DFT results

With optPBE-vdW, we obtain for 211 MAX phase AlCTi2 a density of states within about 0.2 eV of the Fermi energy of 0.359 states/eV per atom.

Calculations on intermetallic Mn8CoNi3Al4 in P-43m (ε_[110] = -0.8%, uniaxial) with DFT-PBEsol (remark: doubtful) yield a density of states within about 0.4 eV of the Fermi energy of 0.851 states/eV per atom, a spin polarization around the Fermi energy of -0.43 %, a highest spin magnetic moment among all atomic sites of 2.605 μ_B, an E(ε) − E(0) of 0.135 meV/atom and a uniaxial stress (tension positive) of -0.370 GPa.